First-principles data

compound, symmetry, case, functional, remark, result
SrZrP2O8, P-1, "H substituting for O (site 7 of 8), 1 in 32", HSE, -, calculated widest gap near the Fermi level 4.279 eV; calculated gap between filled and empty levels 1.811 eV; net spin moment of the cell 1 μB; largest spin moment on one atom 0.413 μB
Mn3Ga, "P2_1/m, monoclinic", "In(Ga) defect, 1/8 substitution", r²SCAN, doubtful: the cell isn't fully relaxed, substitution energy 0.5 eV